First-principles data

r2SCAN+rVV10 run on a free-standing (010) film of 6 cation layers cut from monoclinic (P21/c) Hf0.5Zr0.5O2, Hf and Zr in alternate planes, with 2 × (O added as a peroxide) on each face per 27 Å² cell (remark: not checked against measurements) finished: mean bond length of O bound to 4 cations (at the surface) = 2.20 Å, mean Bader charge of O bound to 4 cations (at the surface) = -1.35 e, mean bond length of peroxide O bound to 2 cations (at the surface) = 2.16 Å, mean Bader charge of peroxide O bound to 2 cations (at the surface) = -0.65 e
r2SCAN+rVV10 run on free-standing (001) slab of polar orthorhombic (Pca21) HfO₂ with 6 cation layers, polar axis c, each side gains 3 H₂O for every 26 Å² cell, face names follow the film's polarization when cut (remark: not checked against measurements; the film left that phase as it relaxed, and what it became depends on the search) finished: mean bond length of O bound to 4 cations (at the polarization's negative face) = 2.16 Å, mean Bader charge of O bound to 4 cations (at the polarization's negative face) = -1.34 e, mean bond length of OH bound to 1 cation (at the polarization's negative face) = 2.04 Å, mean Bader charge of OH bound to 1 cation (at the polarization's negative face) = -0.66 e, mean bond length of OH bound to 2 cations (at the polarization's negative face) = 2.10 Å, mean Bader charge of OH bound to 2 cations (at the polarization's negative face) = -0.67 e
r2SCAN+rVV10 run on free-standing (01-11) film of 6 cation layers cut from hexagonal (P-3m1) La2O3, indexed on a 3.9 × 3.9 × 6.1 Å cell, 2×1 cell, with 1 × (O replaced by 2 F) on each face per 55 Å² cell (remark: not checked against measurements) finished: mean bond length of O bound to 4 cations (at the surface) = 2.44 Å, mean Bader charge of O bound to 4 cations (at the surface) = -1.37 e
r2SCAN+rVV10 run on free-standing ZrO₂ slab (parent phase: monoclinic P21/c, orientation: (001), cation layers: 6), 1 × (O → NH) per face per cell, cell area 27 Å² (remark: not checked against measurements) finished: mean bond length of O bound to 4 cations (at the surface) = 2.24 Å, mean Bader charge of O bound to 4 cations (at the surface) = -1.38 e
r2SCAN+rVV10 run on 6-cation-layer α-Al₂O₃(112̄0) slab (corundum, R3̄c) in vacuum, indexed with a = 4.8 Å, b = 4.8 Å, c = 13.0 Å, coverage of 2 HF per 36 Å² on each surface (remark: not checked against measurements) finished: mean bond length of O bound to 4 cations (at the surface) = 1.92 Å, mean Bader charge of O bound to 4 cations (at the surface) = -1.67 e, mean bond length of OH bound to 2 cations (at the surface) = 1.82 Å, mean Bader charge of OH bound to 2 cations (at the surface) = -0.83 e, mean bond length of OH bound to 3 cations (at the surface) = 1.97 Å, mean Bader charge of OH bound to 3 cations (at the surface) = -0.84 e
r2SCAN+rVV10 run on free-standing rock-salt (Fm-3m) ZnO(110) slab with 16 cation layers, clean surface (remark: not checked against measurements) finished: mean bond length of O bound to 4 cations (at the surface) = 2.08 Å, mean Bader charge of O bound to 4 cations (at the surface) = -1.23 e
r2SCAN+rVV10 run on free-standing rock-salt (Fm-3m) MgO(110) slab with 10 cation layers, in-plane cell optimized, areas taken as A0 (as cut), no surface passivation (remark: not checked against measurements) finished: mean bond length of O bound to 4 cations (at the surface) = 2.04 Å, mean Bader charge of O bound to 4 cations (at the surface) = -1.64 e